Simulation summary

Task: estimate the PBEsol result for a slab model of the (001) surface of MgRhZn (approximately 14 Å thick, indexed in the ordered unit cell, with In on the outermost Mg sites).
Answer: mean distance to the nearest neighbour 2.591 Å, height between the outermost atoms 11.77 Å and distance from a replaced site to the nearest atom of the rest of the film 2.741 Å

Q: What does r2SCAN give for a (0001)-oriented surface of La2Pd6B (space group R-3m) (10.3 Å slab)?
A: The mean distance to the nearest neighbour is 2.331 Å, the distance between the film's outermost nuclei is 8.142 Å and the shortest distance between two atoms is 2.127 Å.

Q: What does r²SCAN+rVV10 give for a sheet of 2H-WTe2 (space group P63/mmc) (3 layers)?
A: The mean distance to the nearest neighbour is 2.726 Å, the height between the outermost atoms is 17.83 Å and the mean spacing of the layers is 7.114 Å.

Q: What does r2SCAN give for a (101)-oriented surface of argentic fluoride (space group I4/mcm) (6.1 Å slab)?
A: The mean distance to the nearest neighbour is 2.050 Å, the distance between the film's outermost nuclei is 5.156 Å and the shortest distance between two atoms is 2.035 Å.